Computed values

GW (G₀W₀@PBEsol) gives a (11-20)-oriented surface of KBaSb (P63/mmc) (6.0 Å thick layer) a theoretical E_g^dir of 0.883 eV.
HISS predicts that the (11-20) surface of ZnReF6 (R-3) (5.2 Å film) has a CBM depth below vacuum of 3.58 eV.
MACE-MPA-0+D3(BJ) (machine-learned potential) gives the neutral P vacancy (VP) (site 1 of 8) in Ga7AlP8 (Cm) (32-atom cell, chemical potentials of the pure elements) an energy of formation of 2.12 eV.
DFT-PBEsol gives a (10-10)-oriented surface of Sr2RuGa3 (P63/mmc) (9.9 Å thick layer) an electron work function of 2.35 eV.
DFT (LDA) predicts that a (110)-oriented surface of lithium magnesium nitride (F-43m) (3.5 Å thick layer) has a surface energy γ of 1.35 J m-2.
MS-PBEl predicts that the (001) surface of V2Ru2Ga (Cmcm) (8.3 Å film) has an electron work function of 4.69 eV.
v2-sregTM predicts that Zr3Ir2RhAl3 (P31m) has a density of states N(E) averaged over approximately E_F ± 0.4 eV of 0.577 states/eV per atom.
DFT-PBEsol predicts that a neutral Mg-on-Cd antisite in MgCdZnS3 (Cm) (36-atom cell) has a theoretical largest spacing between adjacent energy levels near the Fermi level of 2.062 eV and a theoretical ε(lowest unoccupied) − ε(highest occupied) of 2.062 eV.
r2SCANh predicts that a neutral Ge-on-Si antisite defect (GeSi) (site 3 of 3) in SnGe12Si3 (Pm) (32 atoms/cell) has a theoretical largest spacing between adjacent energy levels near the Fermi level of 0.728 eV and a theoretical ε(lowest unoccupied) − ε(highest occupied) of 0.728 eV.
DFT-HSE06 gives strontium fluorotitanate (Fm-3m) a theoretical largest spacing between adjacent energy levels near the Fermi level of 7.017 eV and a theoretical ε(lowest unoccupied) − ε(highest occupied) of 7.017 eV.
PET-MAD-S 1.6 (machine-learned potential) gives a substitutional Ga impurity at the Ge site (GaGe) in BaMg2Zn2Ge2 (R-3m) (site fraction 1/8) a substitution energy E_sub of -0.03 eV.
PET-OMat-S (machine-learned potential) predicts that a substitutional Zn impurity at the Hg site (ZnHg) in HgGeSe (P3m1) (site fraction 1/9) has a substitution energy E_sub of 0.35 eV.
r2SCAN+rVV10 gives a (010) film of TiSi (about 8 Å thick) an electron work function of 3.64 eV.
DFT-r2SCAN predicts that a substitutional Bi impurity at the Te site (BiTe) (next to 4 Cd) in Cd3Hg2Se2Te3 (Cm) (site fraction 1/9) has a unit-cell edge length a of 7.822 Å, a unit-cell edge length b of 4.520 Å, a lattice parameter c of 18.81 Å, an avg. dopant–NN distance (4 neighbors) of 2.833 Å and a per-atom volume change ΔV/V_0 of 0.266 %.
DFT-HSE06 predicts that IrBiS (P213) has an average volume per atom of 19.3 Å3/atom.
DFT-PBEsol predicts that Be4FeSi (F-43m) (remark: doubtful) has a low-frequency dielectric constant of 52.5.